First-principles data

compound & symmetry & theory & formation energy [eV atom⁻¹] \\
\hline
Zr$_2$Ir$_3$Si$_4$ & Cmce, orthorhombic & r²SCAN & -0.99 \\
Mg2ZnAsN & P4/mmm & r²SCAN & -0.59 \\
NiAuTe4 & P2/m & r²SCAN+rVV10 & -0.13 \\
LaNi4P12 & Im-3 & r²SCAN & -0.43 \\